Calculations on a Pca2_1 ZrO2 (101) slab in vacuum (5 cation layers) (polar axis c, bare) with r2SCAN+rVV10 (remark: not checked against measurements; it may have no barrier to the lower form; only metastable; the k-mesh can miss a band edge) yield an ionization energy (IE) of the surface toward which the polarization points of 5.22 eV, an ionization potential (IP) of the negative polar face of 6.62 eV, an electron affinity of the positive polar surface of 1.78 eV, an electron affinity χ of the negatively poled surface of 3.17 eV and a calculated band gap E_g (counting any surface states) of 3.44 eV.

With HSE06 on r2SCAN+rVV10 geometries, we obtain for a substrate-free (11-20) slab of 8 cation planes cut from hexagonal La2O3 (space group P-3m1) (indexed on a 3.9 × 3.9 × 6.1 Å cell, with 2 H2O taken up on each face per 41 Å² cell) (remark: not checked against measurements; sensitive to the arrangement of H; the k-mesh can miss a band edge) an ionisation energy (mean of both faces) of 5.48 eV, an electron affinity E_vac − E_C (avg. of both sides) of 0.83 eV and a calculated band gap E_g (counting any surface states) of 4.64 eV.

Calculations on a freestanding anatase (I41/amd) TiO2 (110) slab with 12 cation layers (with 3 H2O taken up on each face per 25 Å² cell) with one-shot HSE06 on r2SCAN+rVV10 orbitals and geometries (remark: not checked against measurements; some molecules are loosely bound and turn easily; sensitive to the arrangement of H; the k-mesh can miss a band edge) yield an ionisation energy on the higher-vacuum-level side of 6.88 eV and an ionization potential (IP) at the face with the lower vacuum level of 6.83 eV.

With one-shot HSE06 on r2SCAN+rVV10 orbitals and geometries, we obtain for a rhombohedral HfO2 (111) slab model (space group R3, No. 146, 5 cation layers, no substrate) (indexed on a 5.1 × 5.1 × 5.1 Å cell, with 1 HF taken up on each face per 44 Å² cell, faces named by its polarization as cut) (remark: not checked against measurements; the film left that phase as it relaxed, and what it became depends on the search; sensitive to the arrangement of H; the k-mesh can miss a band edge) an ionization energy (IE) of the surface toward which the polarization points of 8.41 eV, an ionization potential (IP) of the negative polar face of 8.40 eV, an electron affinity of the positive polar surface of 2.15 eV, an electron affinity χ of the negatively poled surface of 2.15 eV and a calculated band gap E_g (counting any surface states) of 6.25 eV.

With r2SCAN+rVV10, we obtain for a Pca2_1 Hf0.5Zr0.5O2 (001) slab in vacuum (6 cation layers) (polar axis c, Hf and Zr in alternate planes, 1×2 cell, with 2 × (OH⁻ added on the positive face and H⁺ added on the negative face), doped with 2 Sm for Hf and 1 O vacancy per 53 Å² cell, dopants in the middle layers) (remark: not checked against measurements; the doped film is only metastable; sensitive to the arrangement of H; the k-mesh can miss a band edge; 4f levels left out) an ionization energy (IE) of the surface toward which the polarization points of 6.80 eV, an ionization potential (IP) of the negative polar face of 6.98 eV, an electron affinity of the positive polar surface of 2.66 eV, an electron affinity χ of the negatively poled surface of 2.84 eV and a calculated band gap E_g (counting any surface states) of 4.14 eV.

Calculations on a freestanding anatase (I41/amd) TiO2 (101) slab with 6 cation layers (2×1 cell, bare, doped with 2 Al for Ti and 1 O vacancy per 39 Å² cell, dopants in the outermost cation layer) with r2SCAN+rVV10 (remark: not checked against measurements; the k-mesh can miss a band edge) yield an ionisation energy at the face closer to the dopants of 7.20 eV, an ionization energy at the surface far from the dopants of 7.71 eV, an E_vac − E_CBM at the surface near the dopants of 4.57 eV, a χ (surface far from the dopants) of 5.08 eV and a calculated band gap E_g (counting any surface states) of 2.63 eV.

With one-shot HSE06 on r2SCAN+rVV10 orbitals and geometries, we obtain for a free-standing Hf0.5Zr0.5O2 slab (parent phase: tetragonal P42/nmc, orientation: (101), cation layers: 6) (indexed on a 3.6 × 3.6 × 5.2 Å cell, Hf and Zr in alternate planes, bare, doped with 2 Nd for Hf and 1 O vacancy per 45 Å² cell, dopants in the second cation layer) (remark: not checked against measurements; the doped film is only metastable; the k-mesh can miss a band edge; 4f levels left out) an ionisation energy at the face closer to the dopants of 6.59 eV, an ionization energy at the surface far from the dopants of 7.90 eV, an E_vac − E_CBM at the surface near the dopants of 1.60 eV, a χ (surface far from the dopants) of 2.90 eV and a calculated band gap E_g (counting any surface states) of 5.00 eV.

Calculations on a free-standing ZrO2 slab (parent phase: tetragonal P42/nmc, orientation: (101), cation layers: 6) (indexed on a 3.6 × 3.6 × 5.2 Å cell, 1×2 cell, bare, doped with 1 Si for Zr per 91 Å² cell, dopants in the second cation layer) with r2SCAN+rVV10 (remark: not checked against measurements; the k-mesh can miss a band edge) yield an ionisation energy at the face closer to the dopants of 7.17 eV, an ionization energy at the surface far from the dopants of 7.09 eV, an E_vac − E_CBM at the surface near the dopants of 2.91 eV, a χ (surface far from the dopants) of 2.83 eV and a calculated band gap E_g (counting any surface states) of 4.26 eV.

Calculations on an unsupported (100) thin film of fluorite-structured CeO2 (Fm-3m) with 4 cation layers (bare) with one-shot HSE06 on r2SCAN+rVV10 orbitals and geometries (remark: not checked against measurements; the k-mesh can miss a band edge) yield an ionisation energy (mean of both faces) of 7.70 eV.

Calculations on a vacuum-separated Hf0.5Zr0.5O2 (001) slab containing 6 cation planes and constructed from the antipolar orthorhombic structure (space group Pbca) (indexed on a 10.0 × 5.2 × 5.1 Å cell, Hf and Zr in alternate planes, bare, doped with 1 La for Hf and 1 interstitial H per 53 Å² cell, dopants in the second cation layer) with one-shot HSE06 on r2SCAN+rVV10 orbitals and geometries (remark: not checked against measurements; the k-mesh can miss a band edge) yield an ionisation energy at the face closer to the dopants of 7.80 eV, an ionization energy at the surface far from the dopants of 7.85 eV, an E_vac − E_CBM at the surface near the dopants of 2.67 eV, a χ (surface far from the dopants) of 2.72 eV and a calculated band gap E_g (counting any surface states) of 5.13 eV.

With r2SCAN+rVV10, we obtain for a vacuum-separated Hf0.5Zr0.5O2 (010) slab containing 6 cation layers and constructed from the monoclinic structure (space group P21/c) (Hf and Zr in alternate planes, with 1 × (3 O replaced by 2 N) on each face per 27 Å² cell) (remark: not checked against measurements; the k-mesh can miss a band edge) an ionisation energy on the higher-vacuum-level side of 5.62 eV, an electron affinity of the surface with the higher vacuum level of 2.88 eV and a calculated band gap E_g (counting any surface states) of 2.74 eV.

With r2SCAN+rVV10, we obtain for a free-standing α-Ga2O3(11-20) slab (corundum, R-3c) with 4 cation layers (indexed on a 5.0 × 5.0 × 13.4 Å cell, bare) (remark: the same calculation in HSE06 missed its lab check; the k-mesh can miss a band edge) an ionisation energy I from bulk E_v (mean of top and bottom faces) of 8.35 eV.

Calculations on an unsupported (111) thin film of fluorite-structured CeO2 (Fm-3m) with 6 cation layers (1×2 cell, bare, doped with 2 La for Ce and 1 O vacancy per 102 Å² cell, dopants in the second cation layer) with one-shot HSE06 on r2SCAN+rVV10 orbitals and geometries (remark: not checked against measurements; the k-mesh can miss a band edge) yield an ionisation energy at the face closer to the dopants of 6.75 eV and an ionization energy at the surface far from the dopants of 7.18 eV.

Calculations on a vacuum-separated ZrO2 (111) slab containing 6 cation layers and constructed from the monoclinic structure (space group P21/c) (bare, doped with 1 Ge for Zr per 49 Å² cell, dopants in the outermost cation layer) with one-shot HSE06 on r2SCAN+rVV10 orbitals and geometries (remark: not checked against measurements; includes a lasting rearrangement of the host; the k-mesh can miss a band edge) yield an ionisation energy at the face closer to the dopants of 8.12 eV, an ionization energy at the surface far from the dopants of 7.72 eV, an E_vac − E_CBM at the surface near the dopants of 2.87 eV, a χ (surface far from the dopants) of 2.47 eV and a calculated band gap E_g (counting any surface states) of 5.25 eV.

With r2SCAN+rVV10, we obtain for a vacuum-separated HfO2 (111) slab containing 6 cation layers and constructed from the monoclinic structure (space group P21/c) (bare, doped with 1 Si for Hf per 49 Å² cell, dopants in the outermost cation layer) (remark: not checked against measurements; the k-mesh can miss a band edge) an ionisation energy at the face closer to the dopants of 7.29 eV, an ionization energy at the surface far from the dopants of 6.96 eV, an E_vac − E_CBM at the surface near the dopants of 2.99 eV, a χ (surface far from the dopants) of 2.66 eV and a calculated band gap E_g (counting any surface states) of 4.30 eV.

Calculations on a vacuum-separated Hf0.5Zr0.5O2 (001) slab containing 6 cation planes and constructed from the antipolar orthorhombic structure (space group Pbca) (indexed on a 10.0 × 5.2 × 5.1 Å cell, Hf and Zr in alternate planes, bare, doped with 1 Si for Hf per 53 Å² cell, dopants in the middle layers) with one-shot HSE06 on r2SCAN+rVV10 orbitals and geometries (remark: not checked against measurements; the k-mesh can miss a band edge) yield an ionisation energy on the higher-vacuum-level side of 7.83 eV, an ionization potential (IP) at the face with the lower vacuum level of 7.80 eV, an electron affinity of the surface with the higher vacuum level of 2.70 eV, an EA (lower-vacuum-level face) of 2.67 eV and a calculated band gap E_g (counting any surface states) of 5.13 eV.